Computed values

Pca2_1 ZrO₂:(La,Ge) with 6.25% La and 3.12% Ge on the cation sublattice and 1.56% charge-compensating V_O on the O sublattice, σ = 0, Zr₂₉La₂GeO₆₃ SQS (one configuration), monodomain, direction 1 = longest axis, direction 3 = +P defined from the fluorite structure
functional: r²SCAN+rVV10
remark: not checked against measurements; uncertain, as one strain is very soft
piezo coefficient d33: -1.7 pm/V
piezo coefficient d31: -1.3 pm/V
piezo coefficient d32: -2.9 pm/V
piezo coefficient d15: 5.3 pm/V
piezo coefficient d24: 10.2 pm/V

gas-phase reaction Mo(CO)5 + Si(NH2)4 → MoH(NHSi(NH2)3)(CO)5, second reactant: a molecular model of an amino group; surface modeled: silicon nitride
functional: ωB97X-D3(BJ)
remark: the pair has a much lower bound form, so the molecule may stay on the site instead; the product's new H bridges the metal and a ligand's carbon
ΔS_rxn at 298 K and 1 bar: -163.1 J/(mol K)
vibrational zero-point term in ΔrH: -6.6 kJ mol⁻¹

Cu (space group Fm-3m), In-Rh pair (In on Cu's site and Rh on Cu's site), 108-site supercell
functional: PBEsol on rescaled r²SCAN geometries
remark: the same calculation in r2SCAN missed its lab check on indium's pairs in Cu and Ag
binding energy of the lowest-energy configuration found (positive = attractive): 0.128 eV

α-Al2O3 (space group R-3c), Li on Al's site, charge -2, no free-carrier scattering, 1e20 defects/cm³
functional: r²SCAN + T-matrix and Boltzmann transport
remark: this method missed its lab check on dopants that give free carriers
⟨τph-def⁻¹⟩ at 2 THz (mass difference only): 0.037 ns⁻¹
⟨τph-def⁻¹⟩ at 3 THz (mass difference only): 0.19 ns⁻¹
⟨τph-def⁻¹⟩ at 4 THz (mass difference only): 0.59 ns⁻¹
⟨τph-def⁻¹⟩ at 6 THz (mass difference only): 3.3 ns⁻¹
⟨τph-def⁻¹⟩ at 8 THz (mass difference only): 14 ns⁻¹
⟨τph-def⁻¹⟩ at 12 THz (mass difference only): 22 ns⁻¹

amorphous In₂O₃ (a-In₂O₃), O atom (of a hydroxyl; neighbours In at 2.10 Å (which has 4 O), In at 2.13 Å (5 O); H at 0.983 Å; 0.98 Å from the defect) at interstitial H (charge +1; as a hydroxyl; nearest metals In at 2.7 Å, In at 2.8 Å, In at 3.1 Å, In at 3.2 Å and In at 3.2 Å)
functional: r²SCAN with a full core hole
remark: such values missed their lab check; a learned potential made the glass; includes a lasting rearrangement of the glass
O K-edge XANES onset shift (same atom, with defect minus without): 1.87 eV
change in oxygen K-edge X-ray absorption centroid energy from that of the same atom without the defect: 1.28 eV

free-standing (110) slab of tetragonal (P42/nmc) HfO₂ with 6 cation layers, planes indexed in a 3.6 Å × 3.6 Å × 5.2 Å cell, no surface passivation, after symmetry-constrained in-plane cell relaxation, using pre-relaxation areas
functional: one-shot HSE06 on r²SCAN+rVV10 orbitals and geometries
remark: not checked against measurements; keeps its phase only while its symmetry is held; the k-mesh can miss a band edge
ionization energy averaged over both surfaces: 8.51 eV
average electron affinity (EA) of the top and bottom surfaces: 3.16 eV
calculated electronic band gap (counting any surface states): 5.35 eV

Ir (space group Fm3̄m, no. 225), suspended (110)-oriented film, 1.09 nm in thickness,, slab of 8 atomic layers, ordered O adlayer (9.5 atoms/nm²) on the top surface
functional: PBEsol on rescaled r²SCAN geometries
remark: not checked against measurements
energy of adsorption per oxygen atom from 1/2 O₂, negative when bound, neglecting zero-point vibrations: -2.10 eV

H-terminated Si(110) (one H per surface Si atom), band of the rock of CH3 bonded to Si (the highest in wavenumber of 3 such; 3 modes per cell) at the reacting site after the step Si-H* + SiMe3(NMe2) → Si-SiMe3* + HNMe2, computational cell 1.3 nm² in area
functional: DFT-PBEsol
remark: not checked against measurements; the product may have lower forms
out-of-plane IR intensity per cell: 76 km/mol

non-crystalline Ga-Zn oxide of metal composition Ga:Zn = 5:1, O atom (bonded to 3 Ga and 1 Zn; 3.78 Å from the defect) at interstitial H (charge +1; as a hydroxyl; nearest metals Ga at 2.4 Å, Ga at 2.6 Å, Ga at 2.6 Å, Ga at 2.8 Å and Ga at 3.4 Å)
functional: LAK on r²SCAN geometries
remark: such values missed their lab check; a learned potential made the glass; includes a lasting rearrangement of the glass
¹⁷O quadrupole coupling constant (C_Q): -1.61 MHz

CsCl-type YIn, after r2SCAN structural relaxation
functional: r²SCAN + Boltzmann transport with a constant relaxation time
remark: this method missed its lab check on Hall coefficients for a constant mean free path
weak-field ordinary Hall coefficient at 295 K: -11.8 ×10⁻¹⁰ m³/C

Hf(OtBu)4 adsorbed on bare β-Mo2N(001), coverage 0.69 per nm², intact
functional: r²SCAN+rVV10
remark: the surface is metastable, as it has a lower form
q_ads (Bader, net): -0.93 e
adsorbate-induced work function change: -1.56 eV

a-InGaZnO (In:Ga:Zn = 1:1:2), Ga atom (neighbours O at 1.83, 1.85, 1.86 and 1.97 Å; nearest metal Zn at 3.18 Å), no defects, quench #5
functional: DFT (r2SCAN)
remark: not checked against measurements; a learned potential made the glass
initial-state Ga 1s core-level shift (CLS) from the mean Ga binding energy in the defect-free film: -0.06 eV

alpha-quartz SiO2 (space group P3221), interstitial Si, net spin 0 μB at charge +4 and 1 μB at charge +3, in a metastable form at charge +4
functional: DD-r²SCAN
remark: one charge is never the lowest (negative U); an unsure charge correction; one vibration describes it poorly; such barriers missed their lab check, and real ones can be far lower
classical hole-capture energy barrier from the crossing of the configuration-coordinate curves, initial charge +3: 0.03 eV
non-radiative hole-capture barrier by Marcus theory, starting from charge state +3: 0.01 eV

amorphous InGaZnO₄ (a-InGaZnO₄), O atom (bonded to 2 In and 1 Ga; to 2 In, 1 Ga and 1 Zn without the defect; 3.55 Å from the defect) at an O vacancy holding one H (charge -1; as H on metal; the missing O was bonded to 2 In and 1 Zn; nearest metals In at 1.9 Å, Zn at 2.2 Å, In at 2.2 Å, Ga at 3.3 Å and Ga at 3.6 Å)
functional: DFT (r2SCAN)
remark: not checked against measurements; a learned potential made the glass; it may ionize in a larger cell; metals trap two of the electrons, and in HSE06 such forms are almost never as stable as charge +1; includes a lasting rearrangement of the glass; without the cell's charged background, about 0.2 eV higher per unit of positive charge; with the core hole its sign may differ
initial-state O 1s core-level shift (CLS) from the mean O binding energy in the defect-free film: 0.03 eV
initial-state oxygen 1s core-electron binding energy minus that of the same atom without the defect: 0.06 eV

Langmuir–Hinshelwood reaction Si₃H₈* + Cl* → SiH₃SiH₂SiH₂* + HCl* on the Si termination of IrSi(011) (axis convention b < a < c)
functional: harmonic transition-state theory on RPBE//rev-vdW-DF2
remark: only an estimate, as no saddle converged; further bonds break past the saddle
log10 of the forward rate constant in site⁻¹ s⁻¹ at 200 °C and unit coverages: 6.4
log10 of the forward rate constant in site⁻¹ s⁻¹ at 300 °C and unit coverages: 7.4
log10 of the forward rate constant in site⁻¹ s⁻¹ at 400 °C and unit coverages: 8.0

SiH3SiH adsorbed on Co/Si-terminated CoSi2(110)
functional: rev-vdW-DF2
remark: some starts fell apart, so it may be short-lived
closest Si(ads)–Co(surf) contact: 2.31 Å
shortest bond from adsorbate Si to surface Si: 2.47 Å
closest H(ads)–Co(surf) contact: 1.53 Å
longest Si-H bond length in the adsorbate: 1.88 Å
Si-Si bond length of the adsorbed species: 2.39 Å

gas-phase dissociative ionization e⁻ + FeCpEt(CO) → FeCp(CO) + C2H5⁺ + 2 e⁻
functional: r²SCAN-D4//ωB97X-D3(BJ)
remark: not checked against measurements; a ground state's spin is unsure
thermochemical onset at 0 K: 10.22 eV

single adatom of Cu on Ru(0001) with one quarter of its top-layer sites taken by Cr
functional: RPBE
remark: not checked against measurements; the added element's arrangement is assumed
Ea for hopping along the fast-diffusion direction: 0.173 eV

bare (010) surface of β-Ga₂O₃, ligand transfer O* + SiF4 → O-SiF3* + F*, which hands F to a top Ga atom (originally bonded to 3 O), periodic surface cell, 1.37 nm² in area
functional: RPBE//r²SCAN+rVV10
remark: not checked against measurements; a higher saddle may lie on the way; the saddle covers only a later part of the step; the surface is metastable, as it has a lower form
intrinsic activation energy (relative to the adsorbed reactant): 0.07 eV
relative energy of the transition state, with the separated reactants as zero: -0.44 eV

gaseous VO(OMe)2⁺, singlet, cation of: dimethoxooxovanadium
functional: ωB97X-D3(BJ)
min. V-O distance (centre to ligand): 1.533 Å
longest V–O distance from the central atom to a ligand: 1.692 Å
smallest O–V–O bond angle: 111 °
largest ∠O–V–O: 114 °

first intermediate in the aqueous cleavage of the Si-O bond of SiF3-OSiF3 (a cluster model of SiO2) by water, 3 further explicit waters, in pure water, associative path; at this point: adduct
functional: B3LYP-D4/C-PCM
distance between the central Si and the leaving O: 1.676 Å

gas-phase reaction ZnMe(OSiH3) → ZnMe + OSiH3
functional: CCSD(T)//PBE0-D3(BJ)
remark: not checked against measurements
bond dissociation energy at 298 K (as an enthalpy): 474.0 kJ mol⁻¹

reaction AsO₂I⁺(g) → AsO₂(g) + I⁺(g)
functional: ωB97M-V//ωB97X-D3(BJ)
remark: not checked against measurements
fragmentation energy at 0 K: 0.90 eV

CH2C adsorbed on Ni/Si-terminated NiSi(111)
functional: optB88-vdW//rev-vdW-DF2
remark: the same calculation in rev-vdW-DF2 missed its lab check
energy of formation from CH₄(g) and H₂(g): 1.90 eV

the aqueous cleavage of the W-O bond of WO2(OH)-OWO2OH (a cluster model of WO3) by HO2⁻ (keeping its O-O bond), 3 further explicit waters, etchant at 1 mol/L, a path on which the metal first binds the new group
functional: r²SCAN-D4/SMD//B3LYP-D4
remark: this method missed its lab check; the vibrations don't confirm a saddle; includes the metal's uptake of water; the metal may hold too few waters; forms with a further bridge, which can be much lower, were left out
free energy of the W–O bond-forming transition state TS1 relative to the isolated reactants at 25 °C: -82.5 kJ mol⁻¹

a-InGaZnO (In:Ga:Zn = 1:3:2), O atom (bonded to 1 In, 1 Ga and 1 Zn; 3.56 Å from the defect) at an O vacancy holding one H (charge -1; as H on metal; the missing O was bonded to 2 In, 1 Ga and 1 Zn; nearest metals In at 2.0 Å, In at 2.2 Å, Ga at 2.2 Å, Zn at 2.3 Å and Ga at 3.5 Å)
functional: DFT (r2SCAN)
remark: not checked against measurements; a learned potential made the glass; metals trap two of the electrons, and in HSE06 such forms are almost never as stable as charge +1; without the cell's charged background, about 0.2 eV higher per unit of positive charge; with the core hole its sign may differ
initial-state O 1s core-level shift (CLS) from the mean O binding energy in the defect-free film: -0.29 eV
initial-state oxygen 1s core-electron binding energy minus that of the same atom without the defect: -0.16 eV

β-Si3N4(0001) with 6.0 NH2 and 6.0 NH per nm², C atom (bonded to 3 H and C; one of 2 alike) of intact adsorbed ZnEt2, coverage 0.67 per nm²
functional: HSE06 ΔSCF on r²SCAN+rVV10 geometries
remark: not checked against measurements
core-level C 1s binding-energy shift (relative to C bonded to 3 H and C in gaseous ZnEt2): -1.78 eV

Ni₂Si (space group Pnma, no. 62), V_Ni–O complex, lowest-energy Ni site, O coordinated by 2 Si and 2 Ni
functional: r²SCAN+rVV10 on rescaled r²SCAN geometries
remark: not checked against measurements; includes the vacancy's move to another kind of site
ZPE-uncorrected E_bind(O_i–vacancy) with attraction taken as positive: 1.10 eV
zero-point-corrected vacancy binding energy E_bind of interstitial O (ZPE from r2SCAN, positive when binding is favorable): 1.10 eV

a vacancy of Pb at the 180° domain wall on (100) in tetragonal PbTiO3, with a and b clamped to SrTiO3, charge -2, defect at (0, 0, 0) of the non-polar parent's cell, one defect per 65 Å² of wall
functional: PBEsol on r²SCAN+rVV10 geometries
remark: not checked against measurements; uncorrected for its images' field, which can attract the wall
defect–wall interaction energy, with attraction counted as positive: 0.175 eV
absolute energy difference between the two domains: 0.001 eV

the gas-phase dissociative electron attachment e⁻ + AuMe → Au + CH3⁻
functional: ωB97M-V//ωB97X-D3(BJ)
remark: not checked against measurements
thermochemical onset at 0 K: 2.46 eV

CH₃C(CH₃)OH(a) → CH₃C(CH₃)O(a) + H(a) on the W(110) facet
functional: RPBE//rev-vdW-DF2
remark: not checked against measurements
energy change of the surface reaction, each species adsorbed on its own: -1.24 eV

neutral V atom interacting with a neutral Lu atom in vacuum, energies in the center-of-mass system, collision at zero impact parameter, lowest state found
functional: scalar-relativistic ωB97M-V
remark: not checked against measurements
minimum approach distance at an energy of 1000 eV: 0.616 Å
minimum approach distance at an energy of 3000 eV: 0.4431 Å